DFT results

r2SCAN+rVV10 run on tetragonal La5InSe8 in I-4 finished: electron effective mass for density of states calculations = 0.82 m_0, effective density of states in the conduction band at room temperature = 1.9e+19 cm^-3, energy offset of the second conduction band from the first = 0.20 eV, effective mass of holes = 0.76 m_0, hole DOS effective mass = 1.2 m_0, VB effective density of states at room temperature = 3.2e+19 cm^-3
r2SCAN+rVV10 run on monoclinic Ba5SnS6 in C2/m finished: electron effective mass for density of states calculations = 1.1 m_0, effective density of states in the conduction band at room temperature = 2.9e+19 cm^-3, energy offset of the second conduction band from the first = 0.54 eV, effective mass of holes = 2.4 m_0, hole DOS effective mass = 5.9 m_0, VB effective density of states at room temperature = 3.6e+20 cm^-3
r2SCAN+rVV10 run on triclinic C16H14F2N2O2 in P-1 finished: electron effective mass for density of states calculations = 7.1 m_0, effective density of states in the conduction band at room temperature = 4.8e+20 cm^-3, energy offset of the second conduction band from the first = 0.07 eV, effective mass of holes = 9.0 m_0, hole DOS effective mass = 5.6 m_0, VB effective density of states at room temperature = 3.3e+20 cm^-3
r2SCAN+rVV10 run on triclinic C14H12O8S in P-1 finished: electron effective mass for density of states calculations = 3.8 m_0, effective density of states in the conduction band at room temperature = 1.9e+20 cm^-3, energy offset of the second conduction band from the first = 0.53 eV, effective mass of holes = 6.2 m_0, hole DOS effective mass = 5.0 m_0, VB effective density of states at room temperature = 2.8e+20 cm^-3
r2SCAN+rVV10 run on monoclinic Ca6Se5S in C2/m finished: electron effective mass for density of states calculations = 1.0 m_0, effective density of states in the conduction band at room temperature = 2.6e+19 cm^-3, energy offset of the second conduction band from the first = 0.62 eV, effective mass of holes = 0.77 m_0, hole DOS effective mass = 1.4 m_0, VB effective density of states at room temperature = 4.1e+19 cm^-3
r2SCAN+U run on triclinic Na2LiNi3O6 in P-1 finished: electron effective mass for density of states calculations = 5.0 m_0, effective density of states in the conduction band at room temperature = 2.8e+20 cm^-3, gap to the next-higher conduction band in the same spin channel = 0.06 eV, effective mass of holes = 2.7 m_0, hole DOS effective mass = 3.9 m_0, VB effective density of states at room temperature = 1.9e+20 cm^-3
r2SCAN+U run on monoclinic CaNi3(P2O7)2 in P2_1/c finished: electron effective mass for density of states calculations = 21 m_0, effective density of states in the conduction band at room temperature = 2.4e+21 cm^-3, gap to the next-higher conduction band in the same spin channel = 0.06 eV, effective mass of holes = 15 m_0, hole DOS effective mass = 12 m_0, VB effective density of states at room temperature = 1e+21 cm^-3
r2SCAN+U run on orthorhombic FeInGaO4 in Imma finished: electron effective mass for density of states calculations = 0.28 m_0, effective density of states in the conduction band at room temperature = 3.8e+18 cm^-3, gap to the next-higher conduction band in the same spin channel = 2.50 eV, effective mass of holes = 11 m_0, hole DOS effective mass = 11 m_0, VB effective density of states at room temperature = 9.5e+20 cm^-3
r2SCAN+rVV10 run on RaAcAgS3 in C2/m finished: electron effective mass for density of states calculations = 0.27 m_0, effective density of states in the conduction band at room temperature = 3.6e+18 cm^-3, energy offset of the second conduction band from the first = 0.48 eV, effective mass of holes = 1.1 m_0, hole DOS effective mass = 2.0 m_0, VB effective density of states at room temperature = 7.2e+19 cm^-3
r2SCAN+rVV10 run on Hg2InAlCl4 in Cm finished: electron effective mass for density of states calculations = 2.2 m_0, effective density of states in the conduction band at room temperature = 8.4e+19 cm^-3, energy offset of the second conduction band from the first = 0.36 eV, effective mass of holes = 0.18 m_0, hole DOS effective mass = 0.47 m_0, VB effective density of states at room temperature = 8.1e+18 cm^-3
r2SCAN run on hexagonal RaTcH9 in P6_3/mmc finished: electron effective mass for density of states calculations = 1.4 m_0, effective density of states in the conduction band at room temperature = 4.2e+19 cm^-3, energy offset of the second conduction band from the first = 1.01 eV, effective mass of holes = 1.4 m_0, hole DOS effective mass = 2.1 m_0, VB effective density of states at room temperature = 7.5e+19 cm^-3
r2SCAN+U+rVV10 run on trigonal KInVCl6 in P-31c finished: electron effective mass for density of states calculations = 1.1 m_0, effective density of states in the conduction band at room temperature = 3e+19 cm^-3, gap to the next-higher conduction band in the same spin channel = 0.03 eV, effective mass of holes = 39 m_0, hole DOS effective mass = 16 m_0, VB effective density of states at room temperature = 1.6e+21 cm^-3
r2SCAN run on double perovskite NaBa2ReO6 finished: electron effective mass for density of states calculations = 2.3 m_0, effective density of states in the conduction band at room temperature = 8.9e+19 cm^-3, energy offset of the second conduction band from the first = 0.80 eV, effective mass of holes = 2.9 m_0, hole DOS effective mass = 9.2 m_0, VB effective density of states at room temperature = 7e+20 cm^-3
r2SCAN run on trigonal AcAlRuO6 in P-31c finished: electron effective mass for density of states calculations = 4.8 m_0, effective density of states in the conduction band at room temperature = 2.7e+20 cm^-3, gap to the next-higher conduction band in the same spin channel = 0.00 eV, effective mass of holes = 7.6 m_0, hole DOS effective mass = 9.2 m_0, VB effective density of states at room temperature = 7e+20 cm^-3
r2SCAN+rVV10 run on monoclinic NaLiTeSe3 in P2_1/m finished: electron effective mass for density of states calculations = 0.28 m_0, effective density of states in the conduction band at room temperature = 3.8e+18 cm^-3, energy offset of the second conduction band from the first = 0.61 eV, effective mass of holes = 1.2 m_0, hole DOS effective mass = 5.3 m_0, VB effective density of states at room temperature = 3.1e+20 cm^-3
r2SCAN+rVV10 run on triclinic C17H15N3O4S in P-1 finished: electron effective mass for density of states calculations = 6.3 m_0, effective density of states in the conduction band at room temperature = 4e+20 cm^-3, energy offset of the second conduction band from the first = 0.08 eV, effective mass of holes = 4.4 m_0, hole DOS effective mass = 7.2 m_0, VB effective density of states at room temperature = 4.9e+20 cm^-3
r2SCAN+rVV10 run on triclinic C7H12Li2O11S in P-1 finished: electron effective mass for density of states calculations = 12 m_0, effective density of states in the conduction band at room temperature = 1.1e+21 cm^-3, energy offset of the second conduction band from the first = 0.14 eV, effective mass of holes = 31 m_0, hole DOS effective mass = 14 m_0, VB effective density of states at room temperature = 1.3e+21 cm^-3
r2SCAN run on rhombohedral KNa2InF6 in R3 finished: electron effective mass for density of states calculations = 0.64 m_0, effective density of states in the conduction band at room temperature = 1.3e+19 cm^-3, energy offset of the second conduction band from the first = 4.54 eV, effective mass of holes = 48 m_0, hole DOS effective mass = 45 m_0, VB effective density of states at room temperature = 7.7e+21 cm^-3
r2SCAN+U run on monoclinic Li2FeP2O7 in C2/c finished: electron effective mass for density of states calculations = 35 m_0, effective density of states in the conduction band at room temperature = 5.1e+21 cm^-3, gap to the next-higher conduction band in the same spin channel = 0.75 eV, hole DOS effective mass = 27 m_0, VB effective density of states at room temperature = 3.5e+21 cm^-3, ΔE to next VB (same spin) = 0.61 eV
r2SCAN+rVV10 run on LiPbGdSe3 in C2/m finished: electron effective mass for density of states calculations = 0.41 m_0, effective density of states in the conduction band at room temperature = 6.6e+18 cm^-3, gap to the next-higher conduction band in the same spin channel = 0.23 eV, effective mass of holes = 0.52 m_0, hole DOS effective mass = 0.72 m_0, VB effective density of states at room temperature = 1.5e+19 cm^-3
r2SCAN+U run on Ba3MnHf2O9 in P-3m1 finished: electron effective mass for density of states calculations = 11 m_0, effective density of states in the conduction band at room temperature = 9.5e+20 cm^-3, gap to the next-higher conduction band in the same spin channel = 0.00 eV, effective mass of holes = 2.3 m_0, hole DOS effective mass = 6.4 m_0, VB effective density of states at room temperature = 4.1e+20 cm^-3
r2SCAN run on tetragonal Na2TiWO6 in P4mm finished: electron effective mass for density of states calculations = 1.4 m_0, effective density of states in the conduction band at room temperature = 4e+19 cm^-3, energy offset of the second conduction band from the first = 0.80 eV, effective mass of holes = 1.7 m_0, hole DOS effective mass = 4.4 m_0, VB effective density of states at room temperature = 2.3e+20 cm^-3
r2SCAN run on trigonal NaZnRhF6 in P-31c finished: electron effective mass for density of states calculations = 32 m_0, effective density of states in the conduction band at room temperature = 4.6e+21 cm^-3, energy offset of the second conduction band from the first = 0.00 eV, effective mass of holes = 34 m_0, hole DOS effective mass = 38 m_0, VB effective density of states at room temperature = 5.9e+21 cm^-3
r2SCAN run on orthorhombic ZrNbO4F in P222_1 finished: electron effective mass for density of states calculations = 3.9 m_0, effective density of states in the conduction band at room temperature = 1.9e+20 cm^-3, energy offset of the second conduction band from the first = 0.07 eV, effective mass of holes = 2.1 m_0, hole DOS effective mass = 2.8 m_0, VB effective density of states at room temperature = 1.2e+20 cm^-3